Calculated properties

Task: estimate the r2SCAN+rVV10 result for the band of the bend of OH bonded to Al (mixed with the Al-O stretch of OH bonded to Al; one mode per cell) at the reacting site after the step O-H* + SiMe3(NMe2) → O-SiMe3* + HNMe2 on OH/H-terminated AlN(10-10) (one OH on each surface Al, one H on each surface N) (0.9 nm² cell) (remark: not checked against measurements; the product may have lower forms).
Answer: IR intensity per cell from the dynamic dipole normal to the surface 17 km/mol

Q: What does DD-r2SCAN + one-dimensional multiphonon theory with HSE06 coupling give for the (N_i–N_C) defect complex in 4H-SiC in P63mc, hexagonal (on the quasi-cubic site of C, net spin 1 μB at charge +1 and 0 μB at charge 0, in a metastable form at charge 0) (remark: it has rearranged away from the named sites; the carrier changes its orbital on the way; from an extrapolated curve; such values missed their lab check badly, and real capture can be far faster)?
A: The direct NMP hole capture cross section, 300 K, charge state 0 is 2.9e-15 cm².

Task: estimate the PBE0-D3(BJ)//ωB97X-D3(BJ) result for the gas-phase dissociative ionization e⁻ + Pt(CO)2(PMe3) → Pt(CO)2⁺ + PMe3 + 2 e⁻ (remark: not checked against measurements).
Answer: 0 K thermochemical threshold energy 10.55 eV

Task: estimate the DD-r2SCAN result for Ca on La's site next to Mg on Al's site in rhombohedral LaAlO3 in R-3c (in its lowest form at each charge) (remark: rough, as the host's stress is far from linear; the pair may not be bound; not checked against measurements).
Answer: relaxation volume in charge state -2 with the Fermi level at the valence band maximum 5.7 Å^3, V_rel (q = -2, E_F = CBM) 8.4 Å^3, formation energy shift per percent of tensile biaxial (001) strain, q = -2, at E_F = E_V -121 meV/% and ∂E_form/∂ε for [100] uniaxial loading with free lateral relaxation, tensile strain positive, charge -2, Fermi energy at the VBM -28 meV/%

Task: estimate the HISS result for Rh_Hf in ZrHfO4 in Pc, monoclinic (net spin 1 μB at charge -4 and 0 μB at charge -5, in a metastable form at charge -5) (remark: it has rearranged away from the named sites; one charge is never the lowest (negative U); such values missed their lab check).
Answer: vertical photoionization energy for electron emission from charge state -5 1.68 eV

Q: What does r2SCAN with HSE06 band edges give for Ag_Pb in TiZrPb2O6 in R3m, rhombohedral (on the 3a site with 9 O neighbours at a mean 2.77 Å) (remark: a further charge may be stable; this method missed its lab check)?
A: The most positive stable charge is 1 e and the q_min (lowest stable charge state) is -1 e.

Task: estimate the HSE06 result for Pd_Ti in rutile TiO2 (charge +1, spin 1/2, about C1 symmetry, nucleus: O with 3 Ti at 1.92 to 2.03 Å, 2.74 Å from the atom with the most spin, mean of 2 alike) (remark: a lower, rearranged state exists).
Answer: ¹⁷O A_iso -5.79 MHz, anisotropic ¹⁷O hyperfine coupling constant b (A∥ = a + 2b) -5.00 MHz, C_Q(¹⁷O) 1.89 MHz, quadrupolar asymmetry parameter η_Q 0.81, spin-up minus spin-down electron count in the atom's Voronoi cell 0.027 electrons and spin-up minus spin-down s occupation in the atom's PAW sphere 0.001 electrons

Task: estimate the optB86b-vdW on r2SCAN geometries result for vacancy-mediated Sb diffusion in HfN in Fm-3m, cubic (on N's site, paired with a vacancy of N, rich limits set by the pure elements or spontaneous vacancies, ignoring other compounds) (remark: the same calculation in r2SCAN missed its lab check; diffusion in real samples may be far faster).
Answer: activation energy of diffusion with equilibrium vacancies, Hf-rich 2.88 eV and activation energy of diffusion with equilibrium vacancies, N-rich 4.54 eV

Task: estimate the PBEsol result for Hf0.75Zr0.25O2:La (Pca2₁, 6.25% cation-site substitution, 1.56% of O sites vacant for charge balance) (stress-free, one quasi-random Hf23Zr7La2O63 cell, uniform polarization reversal with the polar and spacer layers swapping roles) (remark: not checked against measurements).
Answer: energy barrier for polarization reversal 57.4 meV per formula unit, energy of the polarization-reversed state with respect to the starting state, for a fixed dopant arrangement 28.7 meV per formula unit and half of the polarisation reversal 2P_s along the c-axis 46.8 μC/cm²

Task: estimate the r2SCAN+rVV10 result for wurtzite ZnO with Ge on 4.17% of the cation sites and compensating vacancies on 4.17% of the cation sites (stress-free, one quasi-random Zn44Ge2O48 cell, lowest unconstrained path found for polarization reversal in 48 formula units).
Answer: transition-state cell volume normalized per cation site 23.83 Å^3, c/a at the transition state 1.603 and calculated band gap E_g (at the transition state) 1.16 eV

Task: estimate the PBEsol result for an isolated Bi atom on F–Si(111) with one F bonded to every outermost Si atom (remark: the same calculation in r2SCAN+rVV10 missed its lab check on metal adatoms; the adatom is metastable, as it's lower once it enters or rearranges the surface; an idealized termination).
Answer: energy of adsorption from the free atom (negative for stable adsorption) -0.061 eV

Q: What does DD-r2SCAN give for a vacancy of O in alpha-SnO in P4/nmm (net spin 1 μB at charge +1 and 0 μB at charge 0) (remark: one charge is never the lowest (negative U); from an extrapolated curve; such barriers missed their lab check, and real ones can be far lower)?
A: The height of the crossing point above the initial-state minimum in the configuration coordinate diagram, electron capture at q = +1 is 0.03 eV.

Task: estimate the LAK on r2SCAN geometries result for an In atom (bonded to 5 O; to 6 O without the defect; 2.41 Å from the defect) at an O vacancy holding one H (charge -1; as H on metal; the missing O was bonded to 3 In and 1 Ga; nearest metals Ga at 1.5 Å, In at 2.4 Å, In at 2.4 Å, In at 2.5 Å and Ga at 3.6 Å) in amorphous ternary oxide containing indium and gallium in a mole ratio of 1 to 1 (remark: such values missed their lab check, which had only other elements; a learned potential made the glass; it may ionize in a larger cell; metals trap two of the electrons, and in HSE06 such forms are almost never as stable as charge +1).
Answer: QCC C_Q for In-115 214 MHz

Q: What does r2SCAN+rVV10//rev-vdW-DF2 give for HI(a) → H(a) + I(a) on the Mo(110) surface predosed with fluorine to a coverage of 10.7 atoms/nm² (1.12 nm² cell) (remark: not checked against measurements; an adsorbed state may be short-lived; the layer rearranges into a higher form than its reference, and a lower one may exist; the layer has a lower arrangement that the search missed)?
A: The ΔE of reaction with adsorbates at infinite separation is -2.36 eV.

Task: estimate the r2SCAN result for an H atom (of a hydroxyl; nearest O at 0.975 and 1.81 Å; its O has In at 2.11 Å (which has 6 O), In at 2.14 Å (6 O), In at 2.35 Å (6 O)) at interstitial H (charge -1; as a hydroxyl; nearest metals In at 2.4 Å, In at 2.5 Å, In at 2.5 Å, In at 2.6 Å and Ga at 3.0 Å) in amorphous In-Ga oxide (In:Ga = 2:1) (remark: such values missed their lab check, which had only other elements; a learned potential made the glass; metals trap two of the electrons, and in HSE06 such forms are almost never as stable as charge +1; includes a lasting rearrangement of the glass).
Answer: ²H quadrupolar coupling constant (C_Q) 0.259 MHz and η_Q 0.05

Task: estimate the r2SCAN result for B on Ge's site next to P on Ge's site in zinc-blende SiGe in F-43m (an ordered alloy, charge 0, Cs symmetry, local vibrational mode: the 3rd highest of 10).
Answer: fraction of the mode's kinetic energy localized on the defect's B atom 0.81, mode KE fraction on one Si (2.12 Å from defect B) 0.11, mode KE fraction on one Si (2.10 Å from defect B) 0.04 and angle between ⟨110⟩ and the displacement of the defect B atom 17 deg

Task: estimate the binary-encounter-Bethe (BEB) theory on G0W0 levels//ωB97X-D3(BJ) result for gaseous Ti(SiH3)(NMe2)3 (name: tris(dimethylamido)(silyl)titanium) (remark: not checked against measurements).
Answer: total ionization cross section at an incident electron energy of 70 eV 35.6 Å², total ionization cross section at an incident electron energy of 100 eV 34.3 Å², total ionization cross section at an incident electron energy of 200 eV 26.8 Å², total ionization cross section at an incident electron energy of 500 eV 15.6 Å² and total ionization cross section at an incident electron energy of 1000 eV 9.41 Å²

Task: estimate the r2SCAN result for ZnTe (space group F-43m) doped with 2.8×10²⁰ cm⁻³ I occupying 1.56% of the Te sublattice (periodic array of neutral dopants, at the undoped r2SCAN+rVV10 lattice, site symmetry -43m) (remark: not checked against measurements).
Answer: mean I nearest-neighbour bond length 2.849 angstrom, I displacement from the substitutional site 0.00 angstrom and mean radius R_1 of the replaced atom's first coordination shell in the dopant-free host 2.633 angstrom

Task: estimate the PBEsol on HSE06 geometries result for interstitial O (charge -2; 0.8 Å into the amorphous In3GaZn2O8 from the interface; nearest its centre are O at 0.0 Å, Zn at 2.0 Å and Zn at 2.0 Å) in a stack of HfO2 on In3GaZn2O8 (both amorphous) (remark: atoms' shifts narrowly missed their lab check; one small model of the interface; includes a wider rearrangement of the stack).
Answer: defect-induced initial-state O 1s CLS of a single atom at 3.3 Å from the centre of the defect -0.39 eV, defect-induced initial-state Ga 2p CLS of a single atom at 3.3 Å from the centre of the defect -0.29 eV and defect-induced initial-state O 1s CLS of a single atom at 3.5 Å from the centre of the defect -0.48 eV

Q: What does LC-ωPBE give for a Ge dangling bond with two Ge and one Si back-bond near the SiO2/Si0.25Ge0.75(001) interface, the Si0.25Ge0.75 relaxed (0.5 Å into the Si0.25Ge0.75 from interface 2, total charge 0, reaction: Ge• + H2O → Ge-OH + H) (remark: one path at one site in one model; the bonds that change differ from those named; the released atom ends up bonded, not free; may include a change elsewhere in the stack; not checked against measurements)?
A: The E_TS relative to neutral DB + H2O(g) is 1.22 eV and the final-state energy relative to the isolated neutral dangling bond and gas-phase H2O is 0.10 eV.

Q: What does HSE06 give for a regular Al-O bond near the interface of Al2O3 on GaN(0001) (1.1 Å into the amorphous Al2O3 from interface 2, the N face, (000-1), of GaN against Al2O3, total charge 0, reaction: among the atoms of Al-O + HF, a step that breaks Al-O and O-H and forms Al-O and O-H) (remark: one path at one site in one model; not checked against measurements)?
A: The initial-state energy relative to the isolated neutral site and gas-phase HF is 0.06 eV and the final-state energy relative to the isolated neutral site and gas-phase HF is 0.44 eV.

Q: What does PBEsol give for Hf0.5Zr0.5O2:Be (Pca2₁, 3.12% cation-site substitution, 1.56% of O sites vacant for charge balance) (clamped to the polar phase's (001) plane at 0% biaxial strain, in its own lowest orientation, one quasi-random Zr16Hf15BeO63 cell) (remark: not checked against measurements)?
A: The min(a_pc, b_pc, c_pc) is 5.033 angstrom, the length of the middle pseudocubic axis is 5.073 angstrom and the largest pseudocubic lattice parameter is 5.237 angstrom.

Task: estimate the r2SCAN result for diffusion of the interstitial C along the coincidence interface of tetragonal MoSi2(110) with Ru(0001) (matched at 7:19 surface cells, rotated by 4.2°, Ru strained by 1.6% and 1.3%) (remark: this method missed its lab check; an idealized interface).
Answer: migration energy along [-111] 1.45 eV, migration energy in the plane, orthogonal to [-111] 1.45 eV, lowest-direction migration energy relative to bulk 0.93 eV and migration barrier in the easiest direction minus the bulk's, plus the segregation energy -2.58 eV

Q: What does DD-PBE0 on HSE06 geometries give for the (V_O–Nb_Zr) defect complex in baddeleyite (ZrO2) (charge 0, spin 1/2, on the O site with 4 Zr at a mean 2.21 Å, about C1 symmetry, nucleus: Zr with 6 O at 2.04 to 2.25 Å, 3.46 Å from the atom with the most spin) (remark: hardly checked against measurements for such a metal; the isotropic part lacks core polarization)?
A: The ⁹¹Zr anisotropic hyperfine coupling constant b (A∥ = a + 2b) is -0.96 MHz.